Relaxed structures from a DFT study of S on N's site next to Zn on Ga's site in GaN (P63mc)

They can include metastable forms, forms that only their symmetry keeps from distorting, and reference structures, such as a clean host or a free molecule. Many lattices were held, and may come from another functional. Learned potentials proposed many of the starting structures, and made any amorphous part.

A supercell with the defect (35 Ga, 35 N, 1 S and 1 Zn atoms), relaxed in r2SCAN:
72
Lattice="-7.9599 2.7574 5.1846 7.9599 -2.7574 5.1846 4.7759 8.2721 5.1846" pbc="T T T"
N 0.003 1.836 1.959
Ga -1.59 0.926 2.588
Ga 1.6 0.919 2.604
N 6.405 -1.822 4.543
N -1.613 0.963 4.545
N 1.62 1.017 4.518
N -3.188 3.693 4.54
N 0.007 3.669 4.548
N 3.179 3.693 4.546
N 4.785 0.925 4.551
Ga 4.77 4.579 5.139
Ga 3.156 7.368 5.133
Ga 4.811 -0.922 5.182
Ga 0.024 1.828 5.183
Ga 6.372 1.831 5.192
Ga -3.199 1.875 5.191
Ga 3.196 1.863 5.183
Ga -1.571 4.557 5.189
Ga 1.588 4.589 5.196
N 4.782 -0.917 7.138
N 0.006 1.841 7.136
N 3.189 1.844 7.137
N 6.371 1.833 7.142
N -3.178 1.851 7.134
N -4.768 4.596 7.135
N -1.585 4.589 7.14
N 4.776 4.563 7.089
N 7.946 4.592 7.142
N -0.003 7.352 7.139
N 3.153 7.373 7.086
N 6.401 7.37 7.078
N 1.596 4.598 7.15
Ga 4.78 6.44 7.48
Ga 1.596 0.929 7.788
Ga 4.774 0.92 7.772
Ga 7.96 0.913 7.784
Ga -1.587 0.95 7.792
Ga -3.182 3.682 7.787
Ga 0.006 3.673 7.783
Ga 3.186 3.674 7.775
Ga 6.363 3.669 7.778
Ga 9.523 3.666 7.802
Ga -4.798 6.422 7.796
Ga -1.573 6.421 7.789
Ga 1.589 6.439 7.77
Ga 7.969 6.438 7.785
Ga 0.012 9.189 7.792
N 1.59 0.933 9.734
N 3.157 3.64 9.73
N 6.386 3.632 9.733
N 0.005 3.68 9.734
N 9.539 3.656 9.737
N -1.599 6.421 9.727
N 1.537 6.438 9.73
N 8.072 6.395 9.701
S 4.804 6.455 9.721
N -3.192 9.191 9.736
N 0.02 9.182 9.742
Ga -1.574 10.122 10.311
Ga 0.015 1.845 10.382
Ga 3.168 1.811 10.377
Ga 1.588 4.598 10.376
Ga 7.96 4.608 10.371
Ga -0.046 7.354 10.382
Ga 4.773 4.356 10.46
Ga 2.968 7.477 10.461
Zn 6.654 7.507 10.492
N 1.589 4.595 12.323
N 4.772 4.568 12.367
N 3.151 7.367 12.371
N 6.386 7.362 12.441
Ga 4.786 6.444 12.949

A supercell with the defect (35 Ga, 35 N, 1 S and 1 Zn atoms), relaxed in HSE06:
72
Lattice="-7.9599 2.7574 5.1846 7.9599 -2.7574 5.1846 4.7759 8.2721 5.1846" pbc="T T T"
N 0.001 1.836 1.959
Ga -1.591 0.926 2.588
Ga 1.599 0.92 2.603
N 6.406 -1.822 4.543
N -1.614 0.962 4.547
N 1.62 1.024 4.517
N -3.188 3.692 4.541
N 0.006 3.671 4.548
N 3.18 3.694 4.546
N 4.786 0.925 4.551
Ga 4.77 4.578 5.138
Ga 3.156 7.368 5.132
Ga 4.812 -0.923 5.181
Ga 0.024 1.829 5.183
Ga 6.372 1.831 5.191
Ga -3.199 1.875 5.19
Ga 3.196 1.865 5.181
Ga -1.571 4.557 5.188
Ga 1.589 4.589 5.194
N 4.782 -0.917 7.139
N 0.006 1.842 7.137
N 3.189 1.844 7.138
N 6.371 1.834 7.142
N -3.178 1.851 7.134
N -4.767 4.596 7.135
N -1.585 4.589 7.14
N 4.776 4.564 7.089
N 7.945 4.591 7.142
N -0.003 7.352 7.141
N 3.154 7.372 7.086
N 6.4 7.369 7.078
N 1.597 4.598 7.151
Ga 4.78 6.44 7.472
Ga 1.596 0.929 7.789
Ga 4.774 0.92 7.771
Ga 7.96 0.912 7.784
Ga -1.587 0.951 7.791
Ga -3.181 3.682 7.786
Ga 0.006 3.673 7.783
Ga 3.186 3.675 7.774
Ga 6.363 3.669 7.777
Ga 9.523 3.666 7.802
Ga -4.797 6.421 7.796
Ga -1.573 6.421 7.788
Ga 1.589 6.439 7.77
Ga 7.97 6.437 7.785
Ga 0.011 9.189 7.793
N 1.59 0.934 9.736
N 3.159 3.64 9.732
N 6.385 3.632 9.734
N 0.006 3.68 9.735
N 9.54 3.656 9.737
N -1.599 6.421 9.728
N 1.537 6.438 9.731
N 8.078 6.392 9.7
S 4.797 6.452 9.718
N -3.192 9.191 9.738
N 0.02 9.182 9.744
Ga -1.573 10.123 10.309
Ga 0.015 1.845 10.382
Ga 3.168 1.811 10.377
Ga 1.588 4.598 10.376
Ga 7.961 4.607 10.371
Ga -0.046 7.354 10.381
Ga 4.773 4.352 10.461
Ga 2.965 7.479 10.462
Zn 6.653 7.507 10.491
N 1.589 4.595 12.324
N 4.772 4.568 12.367
N 3.15 7.368 12.37
N 6.386 7.362 12.449
Ga 4.786 6.444 12.949

A supercell with the defect (35 Ga, 35 N, 1 S and 1 Zn atoms), relaxed in PBEsol:
72
Lattice="-7.9599 2.7574 5.1846 7.9599 -2.7574 5.1846 4.7759 8.2721 5.1846" pbc="T T T"
N 0.002 1.835 1.959
Ga -1.59 0.926 2.589
Ga 1.6 0.919 2.604
N 6.405 -1.821 4.543
N -1.613 0.963 4.546
N 1.62 1.016 4.519
N -3.188 3.693 4.54
N 0.007 3.669 4.548
N 3.179 3.693 4.545
N 4.786 0.925 4.551
Ga 4.769 4.58 5.138
Ga 3.156 7.367 5.133
Ga 4.81 -0.922 5.183
Ga 0.024 1.827 5.184
Ga 6.372 1.831 5.192
Ga -3.199 1.874 5.191
Ga 3.196 1.863 5.183
Ga -1.571 4.557 5.189
Ga 1.588 4.588 5.195
N 4.782 -0.918 7.139
N 0.006 1.841 7.136
N 3.189 1.844 7.137
N 6.371 1.834 7.142
N -3.179 1.851 7.134
N -4.768 4.596 7.135
N -1.585 4.589 7.14
N 1.596 4.597 7.15
N 4.776 4.564 7.089
N 7.945 4.592 7.142
N -0.003 7.353 7.139
N 3.153 7.373 7.086
N 6.401 7.37 7.078
Ga 4.78 6.44 7.479
Ga 1.597 0.93 7.788
Ga 4.774 0.92 7.772
Ga 7.96 0.913 7.785
Ga -1.587 0.95 7.792
Ga -3.181 3.682 7.787
Ga 0.006 3.673 7.784
Ga 3.186 3.675 7.774
Ga 6.363 3.67 7.778
Ga 9.523 3.666 7.802
Ga -4.797 6.421 7.796
Ga -1.573 6.421 7.789
Ga 1.589 6.439 7.77
Ga 7.969 6.438 7.786
Ga 0.012 9.189 7.792
N 1.59 0.933 9.734
N 3.157 3.64 9.73
N 6.386 3.633 9.733
N 0.005 3.679 9.734
N 9.538 3.656 9.737
N -1.6 6.421 9.727
N 1.536 6.437 9.729
N 8.071 6.396 9.702
S 4.808 6.458 9.723
N -3.191 9.192 9.733
N 0.02 9.182 9.742
Ga -1.574 10.122 10.31
Ga 0.015 1.844 10.383
Ga 3.168 1.811 10.378
Ga 1.587 4.597 10.376
Ga 7.959 4.608 10.372
Ga -0.046 7.354 10.382
Ga 4.772 4.356 10.459
Ga 2.967 7.476 10.46
Zn 6.655 7.507 10.493
N 1.589 4.595 12.323
N 4.772 4.569 12.366
N 3.15 7.367 12.37
N 6.387 7.362 12.439
Ga 4.786 6.444 12.945

A supercell with the defect (35 Ga, 35 N, 1 S and 1 Zn atoms), relaxed in RPBE:
72
Lattice="-7.9599 2.7574 5.1846 7.9599 -2.7574 5.1846 4.7759 8.2721 5.1846" pbc="T T T"
N 0.003 1.835 1.959
Ga -1.59 0.925 2.589
Ga 1.6 0.918 2.603
N 6.406 -1.821 4.543
N -1.612 0.963 4.545
N 1.619 1.017 4.517
N -3.188 3.694 4.539
N 0.007 3.668 4.548
N 3.178 3.694 4.546
N 4.785 0.925 4.551
Ga 4.77 4.58 5.138
Ga 3.155 7.367 5.132
Ga 4.811 -0.922 5.182
Ga 0.024 1.825 5.184
Ga 6.372 1.83 5.193
Ga -3.199 1.876 5.191
Ga 3.196 1.863 5.183
Ga -1.571 4.557 5.189
Ga 1.587 4.587 5.197
N 4.782 -0.918 7.138
N 0.006 1.841 7.135
N 3.189 1.845 7.137
N 6.372 1.834 7.142
N -3.178 1.851 7.134
N -4.768 4.596 7.135
N -1.585 4.59 7.14
N 4.776 4.563 7.091
N 7.945 4.592 7.142
N -0.003 7.352 7.14
N 3.152 7.373 7.087
N 6.403 7.37 7.077
N 1.596 4.597 7.151
Ga 4.781 6.44 7.479
Ga 1.596 0.931 7.788
Ga 4.774 0.92 7.771
Ga 7.96 0.912 7.785
Ga -1.587 0.95 7.792
Ga -3.181 3.682 7.787
Ga 0.005 3.673 7.784
Ga 3.186 3.676 7.775
Ga 6.363 3.67 7.779
Ga 9.522 3.666 7.803
Ga -4.798 6.421 7.796
Ga -1.573 6.421 7.788
Ga 1.59 6.438 7.771
Ga 7.968 6.437 7.784
Ga 0.013 9.188 7.792
N 1.59 0.935 9.734
N 3.156 3.642 9.729
N 6.387 3.634 9.733
N 0.005 3.68 9.735
N 9.537 3.655 9.738
N -1.6 6.42 9.727
N 1.537 6.436 9.728
N 8.073 6.393 9.699
S 4.809 6.46 9.722
N -3.192 9.192 9.735
N 0.022 9.18 9.742
Ga -1.574 10.122 10.307
Ga 0.016 1.845 10.384
Ga 3.168 1.812 10.378
Ga 1.588 4.598 10.376
Ga 7.958 4.608 10.373
Ga -0.046 7.353 10.382
Ga 4.772 4.358 10.459
Ga 2.968 7.476 10.46
Zn 6.658 7.508 10.494
N 1.589 4.595 12.323
N 4.771 4.57 12.368
N 3.151 7.366 12.371
N 6.385 7.361 12.443
Ga 4.784 6.443 12.945
